MnNb₃O₆ [C2/m, No. 12] by r²SCAN+U → effective hole mass along a direction 3° from the a axis 1.4 m_0, mh* along b 4.1 m_0, hole mass 3° off the ab-plane normal 9.7 m_0
CsK3ZnSb2 [P63/mmc] by r²SCAN+rVV10 → ab-plane hole mass 9.4 m_0, hole effective mass along the c axis 0.57 m_0
Mg₂V₃O₈ [P6₃mc, No. 186] by r²SCAN+U → ab-plane hole mass 15 m_0, hole effective mass along the c axis 12 m_0
LaAlTeO₆ [P3̄1c, No. 163] by r²SCAN → ab-plane hole mass 4.2 m_0, hole effective mass along the c axis 4.2 m_0
Cu₂NiF₆ [C2/m, No. 12] by r²SCAN+U → hole mass 8° off [101̄] 1.4 m_0, mh* along b 4.4 m_0, hole mass 3° off [101] 13 m_0
Sr₃As₄ [Fdd2, No. 43] by r²SCAN+rVV10 → m*h,a 1.2 m_0, hole effective mass along the c axis 1.3 m_0, mh* along b 2.8 m_0
FrNa₂SbS₄ [I4̄2m, No. 121] by r²SCAN+rVV10 → ab-plane hole mass 1.7 m_0, hole effective mass along the c axis 4.4 m_0
LaInIrO6 [P-31c] by r²SCAN → ab-plane hole mass 2.5 m_0, hole effective mass along the c axis 4.0 m_0